Computed values

Sc2Mg3Hf2 (space group Cmmm) by DFT-r2SCAN -> theoretical E_gap with SO coupling 0.00 eV
thallium silver iodide (Tl3AgI5) (space group P-62c, #190) by r2SCAN + spin-orbit coupling -> energy separation of the spin-split valence bands 0.00 meV, SOC-induced conduction-band spin splitting 4 meV
KNaMoS4 (space group P21/m) by r2SCAN+rVV10 -> ΔHf -1.02 eV per atom
Sr(SeH)Br (space group C2/m, #12) by r2SCAN+rVV10 shifted to the HSE06 gap -> threshold energy for direct absorption of 1 per micrometer 4.50 eV, theoretical absorption onset relative to the band gap 0.20 eV, threshold energy for direct absorption of 10 per micrometer 5.07 eV, α_dir(589 nm) 0.00 per μm, ideal solar cell efficiency for a 0.5 μm thick absorber with direct absorption only 0.0 %
PbLa2Br8 (space group C2/m) by r2SCAN+rVV10 -> energy above the convex hull 45 meV per atom, atomization energy per atom 4.04 eV per atom, mass density 5.18 g/cm3, formation energy with SOC -1.888 eV per atom
RbAg2MnCl6 (space group P-1) by r2SCAN+U+rVV10 -> theoretical band-gap energy 0.13 eV
cesium lead oxide (Cs2Pb2O3) (space group I213, #199) by r2SCAN+rVV10 -> distance between the nearest lead and oxygen atoms 2.17 Å, distance between the nearest cesium and oxygen atoms 3.13 Å
Rb2CeCu2Se4 (space group C2/m) by DFT-HSE06 -> theoretical band-gap energy 1.10 eV
Ag3B6O10I (space group Pnma) by DFT-r2SCAN -> number of electrons in occupied 4d states per Ag atom 9.9, normalized first moment of the occupied Ag 4d projected density of states about the VBM -2.12 eV, number of electrons in occupied 2p states per B atom 1.1, normalized first moment of the occupied B 2p projected density of states about the VBM -6.47 eV, number of electrons in occupied 2p states per O atom 4.9, normalized first moment of the occupied O 2p projected density of states about the VBM -4.46 eV
C11H16N2O6Zn (space group P1, #1) by r2SCAN+rVV10 -> CBM effective mass 8.10 m0
C14H7F4NO (space group P-1, #2) by r2SCAN+rVV10 -> energy above the convex hull 354 meV per atom, atomization energy per atom 5.35 eV per atom, mass density 1.79 g/cm3
Cu2AuAsSe4 (space group I-42m, #121) by DFT-r2SCAN -> ΔHf -0.11 eV per atom
BaMnS2 (space group Cmcm) by r2SCAN+rVV10 -> elastic stiffness constant C44 9.5 GPa, elastic stiffness constant C55 27.1 GPa, elastic stiffness constant C66 45.3 GPa
CsCuRu2O8 (space group R-3) by DFT-HSE06 -> theoretical band-gap energy 0.43 eV
Sr2Sb2O2Te3 (space group C2/m) by r2SCAN+rVV10 -> elastic stiffness constant C11 49.1 GPa, elastic stiffness constant C12 27.4 GPa, elastic stiffness constant C13 24.8 GPa, elastic stiffness constant C22 86.2 GPa, elastic stiffness constant C23 17.9 GPa, elastic stiffness constant C33 78.4 GPa
Rh3Pt8Cu2 intermetallic (space group P-1, #2) by DFT-r2SCAN -> Bader volume averaged over Rh sites 13.7 Å^3, Bader volume averaged over Pt sites 15.7 Å^3, Bader volume averaged over Cu sites 10.2 Å^3